First-principles data

r²SCAN predicts that the (11-20) face of YAlCO in P6_3mc (6.9 Å thick film) has a surface energy per unit area of 1.71 J m⁻².
r2SCAN+rVV10 predicts that the (11-20) face of KNCO in R3m (6.2 Å thick film) has a surface energy per unit area of 0.25 J m⁻².
r2SCAN+SOC gives the (010) surface of Ta3Mo2Rh in Cmmm (20.1 Å film) (remark: doubtful: it includes the strain energy of another functional's geometry) a surface energy per unit area of 3.35 J m⁻².
DFT-LDA predicts that the (110) face of Mg4Sc3Ag in P4/mmm (9.8 Å thick film) (remark: doubtful: it includes the strain energy of another functional's geometry) has a surface energy per unit area of 1.25 J m⁻².
optPBE-vdW predicts that the (10-10) face of C14 MgIr2 (13.4 Å thick film) (remark: doubtful: it includes the strain energy of another functional's geometry) has a surface energy per unit area of 1.90 J m⁻².
r²SCAN predicts that the (100) face of Cs2PtHgBr6 in I4/mmm (7.8 Å thick film) has a surface energy per unit area of 0.15 J m⁻².
MS-PBEl gives the (101) face of Ca4InSb in P4/mmm (17.2 Å thick film) (remark: doubtful: it includes the strain energy of another functional's geometry) a surface energy per unit area of 0.41 J m⁻².
GGA-PBEsol predicts that the (010) face of Pb2CdSeTe2 in Imm2 (12.4 Å thick film) has a surface energy per unit area of 0.18 J m⁻².
HSE predicts that the (001) surface of V2MoGe6 in C222 (19.7 Å film) (remark: doubtful: it includes the strain energy of another functional's geometry) has a surface energy per unit area of 0.88 J m⁻².
GGA-PBEsol predicts that the (100) face of TiMnO4 in I-4m2 (5.6 Å thick film) has a surface energy per unit area of 0.85 J m⁻².
r²SCAN gives the (100) surface of CaCu9Cd2 in P4/mbm (8.3 Å film) a surface energy per unit area of 1.42 J m⁻².
HSE predicts that the (110) face of Pd4Cu5 in I4/mmm (22.6 Å thick film) (remark: doubtful: it includes the strain energy of another functional's geometry) has a surface energy per unit area of 1.37 J m⁻².
GGA-PBEsol gives the (11-20) surface of HfTaCN in P3m1 (7.7 Å film) a surface energy per unit area of 3.44 J m⁻².
GGA-PBEsol predicts that the (110) face of VCrRuGa in F-43m (6.3 Å thick film) (remark: doubtful) has a surface energy per unit area of 2.31 J m⁻².
GGA-PBEsol predicts that the (10-10) face of TiMoSi in P-62m (5.9 Å thick film) has a surface energy per unit area of 2.65 J m⁻².
PET-OMat-S (machine-learned potential) gives the (001) surface of VB3 in C2/m (11.0 Å film) a surface energy per unit area of 3.12 J m⁻².
HISS gives the (100) face of Zn7Al in I4/mmm (5.8 Å thick film) (remark: doubtful: it includes the strain energy of another functional's geometry) a surface energy per unit area of 1.00 J m⁻².
MS-PBEl predicts that the (010) face of Ba2SiO2S2 in P2_1/m (15.1 Å thick film) (remark: doubtful: it includes the strain energy of another functional's geometry) has a surface energy per unit area of 0.38 J m⁻².
DFT-LDA predicts that the (110) surface of YRuRhSn in F-43m (6.9 Å film) (remark: doubtful: it includes the strain energy of another functional's geometry) has a surface energy per unit area of 1.78 J m⁻².
GGA-PBEsol gives the (100) face of KCO2H in Cmcm (8.8 Å thick film) a surface energy per unit area of 0.26 J m⁻².
r²SCAN predicts that the (110) face of Ca4ZnAl in P4/mmm (7.8 Å thick film) has a surface energy per unit area of 0.63 J m⁻².
r2SCAN+SOC predicts that the (110) face of ScAgZn2 in F-43m (4.5 Å thick film) (remark: doubtful: it includes the strain energy of another functional's geometry) has a surface energy per unit area of 1.15 J m⁻².
r²SCAN predicts that the (110) surface of MoPt in Pmma (7.0 Å film) has a surface energy per unit area of 2.91 J m⁻².
GGA-PBEsol gives the (110) face of SrLa4Ag5 in P4/mmm (10.7 Å thick film) (remark: doubtful: the cells may differ in a second way, such as a distortion that only some of them made, so their differences needn't come from the stated change) a surface energy per unit area of 0.79 J m⁻².
rev-vdW-DF2 gives the (110) face of CsCl-type HfRu (18.1 Å thick film) (remark: doubtful: it includes the strain energy of another functional's geometry) a surface energy per unit area of 2.58 J m⁻².
DFT-LDA gives the (11-20) face of ZrNb3Al2C2 in P3m1 (7.8 Å thick film) (remark: doubtful: it includes the strain energy of another functional's geometry) a surface energy per unit area of 2.73 J m⁻².
GGA-PBEsol gives the (001) face of Cu2Al in Cmcm (6.4 Å thick film) a surface energy per unit area of 1.37 J m⁻².
OFR2 predicts that the (10-10) surface of Na2ThF6 in P321 (15.6 Å film) (remark: doubtful: it includes the strain energy of another functional's geometry) has a surface energy per unit area of 0.33 J m⁻².
HSE predicts that the (11-20) face of CsPdO6I in P312 (7.7 Å thick film) has a surface energy per unit area of 0.99 J m⁻².
GGA-PBEsol predicts that the (100) face of Pd5Au4Ag2 in P-1 (14.3 Å thick film) has a surface energy per unit area of 1.75 J m⁻².
GGA-PBEsol gives the (100) face of Ti3In in I4/mmm (4.0 Å thick film) a surface energy per unit area of 1.75 J m⁻².
GGA-PBEsol predicts that the (11-20) face of Cd4ZnSe5 in R3m (6.3 Å thick film) has a surface energy per unit area of 0.36 J m⁻².